First-principles data

At the PBE level, IrPd (Pmmm) (3 + 3 superlattice) shows an electronic DOS in a window of about ±0.4 eV centered on the Fermi energy of 1.196 states/eV per atom.
At the rev-vdW-DF2 level, HfSTe (C2/m) shows an electronic DOS in a window of about ±0.4 eV centered on the Fermi energy of 0.184 states/eV per atom.
At the HSE06 level, a sheet of Al2SeS (two layers, turned 180°, Se over S) (remark: doubtful) shows an ionization potential (IP) of 6.47 eV.
Experiment gives CsPbBr3 (Pm-3m) a = 5.874 Å (cubic perovskite). Experiment gives CsPbBr3 (orthorhombic, Pnma) a density of 4.86 g/cm³. At the r2SCAN level, alpha-CsPbBr3 shows an a-axis length of 5.944 Å, a crystal density of 4.586 g/cm³, a ⟨d_NN⟩ of 3.218 Å and an average distance between Pb and its 6 nearest neighbours of 2.972 Å.
At the PBE level, In4AlGaSb6 (P3m1) (2 + 2 superlattice) shows an E_form of -0.11 eV/atom.
According to PBE+rVV10L, a freestanding sheet of HfSeTe (two layers, turned 180°, Te over Te) has a theoretical bandgap of 0.00 eV.
At the LDA level, Ti4Si2PbGe (Pmmm) (1 + 1 superlattice) shows a theoretical bandgap of 0.00 eV.
At the r2SCAN level, MgScAu6 (P-6m2) (1 + 1 superlattice) shows an electronic DOS in a window of about ±0.4 eV centered on the Fermi energy of 0.376 states/eV per atom.